GaSb/InAs0.75P0.0625Sb0.1875 heterojunction, pseudomorphic on AlAs0.125Sb0.875(110) / HSE06 + spin-orbit coupling / conduction band offset (second layer relative to the first layer) -0.826 eV / valence band offset (first layer relative to the second layer) 0.407 eV / theoretical bandgap of the first layer 0.600 eV / theoretical bandgap of the second layer 0.182 eV
InP/In0.6875Al0.3125P heterojunction, pseudomorphic on In0.5625Al0.4375P(001) / HSE06 + spin-orbit coupling / conduction band offset (second layer relative to the first layer) 0.452 eV / valence band offset (first layer relative to the second layer) 0.250 eV / theoretical bandgap of the first layer 1.42 eV / theoretical bandgap of the second layer 2.12 eV
GaSb/In0.3125Ga0.6875As0.4375Sb0.5625 heterojunction, pseudomorphic on GaSb(001) / HSE06 + spin-orbit coupling / conduction band offset (second layer relative to the first layer) -0.460 eV / valence band offset (first layer relative to the second layer) 0.130 eV / theoretical bandgap of the first layer 0.589 eV / theoretical bandgap of the second layer 0.259 eV
In0.5Ga0.5P/In0.9375Al0.0625P on GaAs(001) / HSE06 + spin-orbit coupling / conduction band offset (second layer relative to the first layer) -0.241 eV / valence band offset (first layer relative to the second layer) -0.123 eV / theoretical bandgap of the first layer 1.94 eV / theoretical bandgap of the second layer 1.58 eV
Ge/GaAs0.125P0.625Sb0.25 heterojunction, pseudomorphic on GaAs(110) / HSE06 + spin-orbit coupling (remark: this method failed a lab check: barrier for electrons) / conduction band offset (second layer relative to the first layer) 0.356 eV
β-Al0.25In0.25Ga1.5O3/β-Al0.5In0.5GaO3 heterojunction, pseudomorphic on β-In0.25Ga1.75O3(010) / a dielectric-dependent hybrid + spin-orbit coupling / conduction band offset (second layer relative to the first layer) -0.0468 eV / theoretical bandgap of the first layer 4.90 eV / theoretical bandgap of the second layer 4.69 eV
GaAs0.8125P0.1875/In0.25Al0.75As on GaAs(001) / HSE06 + spin-orbit coupling / conduction band offset (second layer relative to the first layer) 0.0798 eV / valence band offset (first layer relative to the second layer) 0.252 eV / theoretical bandgap of the first layer 1.46 eV / theoretical bandgap of the second layer 1.79 eV
GaAs/GaP heterojunction, pseudomorphic on GaAs0.8125P0.1875(001) / HSE06 + spin-orbit coupling / conduction band offset (second layer relative to the first layer) 0.00404 eV / valence band offset (first layer relative to the second layer) 0.364 eV / theoretical bandgap of the first layer 1.35 eV / theoretical bandgap of the second layer 1.72 eV
ZnTe/CdS0.125Se0.875 on GaSb(001) / HSE06 + spin-orbit coupling / conduction band offset (second layer relative to the first layer) -1.34 eV / valence band offset (first layer relative to the second layer) 0.810 eV / theoretical bandgap of the first layer 1.96 eV / theoretical bandgap of the second layer 1.43 eV
Al0.0625Ga0.9375As/GaAs heterojunction, pseudomorphic on GaAs(001) / HSE06 + spin-orbit coupling / conduction band offset (second layer relative to the first layer) -0.0318 eV / valence band offset (first layer relative to the second layer) -0.0374 eV / theoretical bandgap of the first layer 1.37 eV / theoretical bandgap of the second layer 1.30 eV
In0.125Ga0.875P/In0.3125Al0.6875As0.0625P0.9375 heterojunction, pseudomorphic on In0.0625Al0.9375P(001) / HSE06 + spin-orbit coupling / conduction band offset (second layer relative to the first layer) -0.402 eV / valence band offset (first layer relative to the second layer) 0.224 eV / theoretical bandgap of the first layer 2.20 eV / theoretical bandgap of the second layer 2.02 eV
CdTe/Cd0.5Mg0.5Te on CdTe(001) / HSE06 + spin-orbit coupling / conduction band offset (second layer relative to the first layer) 0.468 eV / valence band offset (first layer relative to the second layer) 0.315 eV / theoretical bandgap of the first layer 1.27 eV / theoretical bandgap of the second layer 2.05 eV